Simulation summary

1. GeZn₂ in No. 227: r2SCAN (remark: doubtful: it includes the strain energy of another functional's geometry) energy of formation 0.29 eV per atom
2. GeNi₄Si in No. 12, pressure: 6 GPa: PBEsol density of states within about 0.2 eV of the Fermi level 0.368 states/eV per atom
3. Ce₃O₈Zr in No. 15, biaxial ε∥ = +1.2%, (010) plane: PBEsol longest distance from O to its first shell of neighbours 2.783 Å, strain normal to the (010) plane -0.538 %
4. Al₂Ga₂N₃P in No. 156: PBE energy of formation -0.65 eV per atom
5. GaInTe₄Zn in No. 5: LAK (remark: doubtful: it includes the strain energy of another functional's geometry) energy of formation -0.50 eV per atom
6. C₂HfSi in No. 186: r2SCAN mean electronic relative permittivity 11.05
7. CuPt₃ in No. 47, pressure: 10 GPa: PW91 calculated band gap 0.00 eV
8. TlSe-type GaInSe₂ in No. 140: LDA (remark: doubtful: it includes the strain energy of another functional's geometry) energy relative to the Cm structure 46.03 meV/atom
9. ZrTiN2 in P4/mmm, -1.6% biaxial strain in the (001) plane: PET-OMAD-S (machine-learned potential) volume 10.4 Å³ per atom
10. Li₅S₅Ta in No. 12: PBE (remark: doubtful) hole mass (harmonic mean over directions) 0.764 m_e
11. Al₈CrLu₂ in No. 123: PBE lattice constant a 4.214 Å, lattice constant c 11.28 Å
12. Er₂Ge₃Mn₂ in No. 63: PBE lattice constant a 4.084 Å, lattice constant b 17.71 Å, lattice constant c 7.054 Å